trigonal Al4Ga2P5As (P3m1) by r²SCAN → hole conductivity effective mass (directional harmonic mean) 0.370 m_e, median energy of optical excitations 5.046 eV